First-principles data

ωB97M-V//r2SCAN+rVV10 predicts that the ligand transfer F* + HI → I* + HF, which hands I to a top La atom (originally bonded to 9 F) on (0001) LaF3 (simulation cell with a 1.33 nm² cross-section parallel to the surface) (remark: not checked against measurements; other bonds change too) has an energy of the separated products relative to the most strongly bound state found of 0.61 eV.

rev-vdW-DF2 on r2SCAN+rVV10 geometries predicts that the reaction Si-O + H2O → Si-OH + H-O of one molecule with one Si-O bond in amorphous TiSi2O6 (at one 1.66 Å bond picked for a low transition state, with the attacked Si bonded to 4 O, and the leaving O to 1 Si and 1 Ti at an angle of 142° to the bond) (remark: the same calculation in r2SCAN+rVV10 missed its lab check on reaction energies; a learned potential made the glass; other bonds change too; the search is unsure in glasses with a metal; counted from a lower form of the glass) has a reaction energy relative to the gas-phase molecule and the pristine glass (negative = exothermic) of -0.48 eV.

r2SCAN+rVV10 predicts that the reaction Sn-O + NH3 → Sn-NH2 + H-O of one molecule with one Sn-O bond in a-ZnSnO3 (for cleavage of one typical Sn–O bond of length 2.04 Å, Sn center bound to 6 O, departing O bound to 2 Sn and 1 Zn, angles at O of 127° and 128° to the bond) (remark: this method missed its lab check on reaction energies; a learned potential made the glass; other bonds change too; the search is unsure in glasses with a metal; includes a lasting rearrangement of the glass) has a ΔG of reaction at 25 °C, 1 bar per gas of 1.59 eV, a ΔG of reaction at 400 °C, 1 bar per gas of 2.27 eV and a ΔG of reaction at 900 °C, 1 bar per gas of 3.12 eV.

PBEsol on HSE06 geometries predicts that B on Si's site next to Zr on Si's site in α-quartz SiO2 (space group P3221) (charge 0, spin 1/2, about C1 symmetry, nucleus: Si with 4 O at 1.60 to 1.61 Å, 4.3 Å from the atom with the most spin) has a spin density integrated over the atom's Voronoi cell of 0.001 electrons.

r2SCAN+rVV10 predicts that the reaction O-H* + AlMe3 → O-AlMe2* + CH4 (first ligand exchange) on 4H-polytype SiC(0001) carrying one OH on every surface Si atom (calculated in a cell of 0.98 square nanometers) (remark: on the hexagonally stacked one of this polytype's two terraces) has a vacuum-aligned highest occupied eigenvalue of the slab in the final state without any gas-phase product of -6.15 eV, a post-reaction slab LUMO (vs. vacuum, any volatile product removed) of -3.59 eV and a post-step minus pre-step surface dipole moment per cell (outward positive, any released gas excluded) of -0.31 e Å.

r2SCAN gives an O atom (bonded to 1 In, 1 Ga and 1 Zn at 1.82 to 2.08 Å) in amorphous mixed oxide of indium, gallium and zinc in the atomic proportions 2:1:3 (no defects, quench #4) (remark: such values missed their lab check; a learned potential made the glass) a ¹⁷O quadrupolar coupling constant C_Q of 4.83 MHz and an asymmetry ηQ of the quadrupole coupling tensor of 0.34.

r2SCAN with a full core hole predicts that an O atom (neighbours Zn at 2.05 Å (which has 4 O), In at 2.08 Å (4 O), In at 2.10 Å (6 O), In at 2.17 Å (5 O); 2.25 Å from the defect) at an O vacancy (charge +2; the missing O was bonded to 1 In and 3 Zn; nearest metals Zn at 1.9 Å, Zn at 2.4 Å, Zn at 2.4 Å, In at 2.6 Å and Zn at 3.1 Å) in amorphous mixed oxide of indium, gallium and zinc in the atomic proportions 2:1:2 (1 eV smearing, energy calibration from the experimental ZnO peak position) (remark: such values missed their lab check; a learned potential made the glass) has an E_onset (O K-edge, σ = 0.25 Mb) of 531.73 eV, a centre of gravity of the oxygen K-edge X-ray absorption spectrum over 528–548 eV of 538.57 eV, a photon energy of the 1st of 2 absorption maxima at the oxygen K edge of 533.9 eV and an O K-edge XAS peak position (peak 2 of 2) of 538.3 eV.

HSE06 band edges on the r2SCAN+rVV10 line-up gives a shorted capacitor of tetragonal (P42/nmc) HfO2 (100) between RuAl(110) electrodes (8 cation planes thick, clamped to the polar phase's lattice, pseudocubic indices, fourfold axis in the plane along the polar phase's long axis, CsCl-type RuAl strained to fit the film, abrupt single-domain model) (remark: this method missed its lab check; the film's middle turned polar) a conduction band offset from the electrode Fermi level, mean of both interfaces of 1.90 eV and a mean VBO of the two electrode interfaces (EF − EV) of 4.15 eV.

r2SCAN+rVV10 predicts that a single W adatom on Mo(110) with 0.25 ML Cr substituted into the top layer (remark: this method missed its lab check on metal adatoms; the added element's arrangement is assumed) has an adatom binding energy relative to the free atom (negative = bound) of -6.553 eV.

ωB97X-D3(BJ) predicts that the gas-phase protolysis Si(CH3)(OCH3)3 + CH3OH → Si(OCH3)4 + CH4 has an entropy of reaction at 298 K and 1 bar of -39.2 J/(mol K) and a ΔZPE of reaction of -0.8 kJ/mol.

HISS predicts that H interstitial in amorphous In-Ga-Sn-O (In:Ga:Sn = 1:1:1) (per-site values, averaged) (remark: a learned potential made the glass; not checked against measurements; leaves out levels buried in the valence band, so may be too shallow; some of its traps are shallow in r2SCAN, and may ionise in a larger cell) has an occupied Kohn-Sham defect eigenvalue with respect to the CBM at charge -1, OH group beside two trapped electrons of -1.45 eV.

HSE06 gives the nitrogen-antimony pair (N_O–Sb_Sn) in rutile SnO2 (charge +1, spin 1/2, about Cs symmetry, nucleus: O with 1 Sb at 2.01 Å and 2 Sn at 2.09 to 2.13 Å, 2.62 Å from the atom with the most spin) an isotropic hyperfine parameter a for ¹⁷O of 5.33 MHz, an anisotropic ¹⁷O hyperfine coupling constant b (A∥ = a + 2b) of -1.39 MHz, an eQV_zz/h at the ¹⁷O nucleus of 6.82 MHz, an asymmetry of the EFG tensor of 0.52, a spin density integrated over the atom's Voronoi cell of -0.001 electrons and a s contribution to the site's PAW-sphere spin magnetisation of -0.001 electrons.

harmonic transition-state theory on optB88-vdW//rev-vdW-DF2 gives the SiCl2F2* → SiClF2* + Cl* elementary reaction on Si-terminated ZrSi2 ((021) facet, axes c < a < b) (remark: the same calculation in rev-vdW-DF2 missed its lab check on barriers; DFT didn't follow the whole path) a base-10 logarithm of the forward reaction rate constant in s⁻¹ at 200 °C of 8.7, a base-10 logarithm of the forward reaction rate constant in s⁻¹ at 300 °C of 9.3, a base-10 logarithm of the forward reaction rate constant in s⁻¹ at 400 °C of 9.7, a lg(k_rev/s⁻¹) at 300 °C, site-normalised, unit coverages of -3.0 and a log10 of the reaction probability per gas-surface collision at 300 °C of -3.7.

BEEF-vdW on rev-vdW-DF2 geometries predicts that an ordered monolayer of the amine C6H7N (R-NH2 → RNH2*, R = phenyl) on bare Rh(111) substrate (surface density 3.22 molecules per nm², 1 in each cell) (remark: not checked against measurements) has an average reaction energy per adsorbate (uncoated surface and gas as reference, negative = favourable) of -0.84 eV and a bare-substrate work function of 5.37 eV.

r2SCAN+rVV10 predicts that the band of the symmetric Mo-F stretch of F bonded to Mo (mixed with the motion of the slab's own bonds; one mode per cell) at the reacting site after the step N-H* + MoF6 → N-MoF5* + HF on β-Si3N4(0001) with NH2 and NH coverages of 6.0 and 6.0 nm⁻² (cell covering 1.5 square nanometres) (remark: such values missed their lab check in r2SCAN+rVV10; other bonds also changed, which the equation doesn't show; the product may have lower forms; less sure, as it couples to atoms that were held) has a harmonic normal-mode frequency of 648 cm⁻¹.

LAK with a full core hole on r2SCAN geometries gives an O atom (neighbours In at 2.08 Å (which has 5 O), In at 2.17 Å (5 O), In at 2.18 Å (5 O), In at 2.32 Å (6 O)) in amorphous In-Ga-Zn oxide (In:Ga:Zn = 5:1:6) (defect-free, quenched sample 6, 1 eV broadening, energy scale calibrated to ZnO's measured peak) (remark: such values missed their lab check; a learned potential made the glass) an E_onset (O K-edge, σ = 0.25 Mb) of 531.30 eV, a centre of gravity of the oxygen K-edge X-ray absorption spectrum over 528–548 eV of 538.54 eV, a photon energy of the 1st of 3 absorption maxima at the oxygen K edge of 532.5 eV, an O K-edge XAS peak position (peak 2 of 3) of 534.4 eV and a position of the 3rd of 3 oxygen K-edge X-ray absorption peaks of 540.8 eV.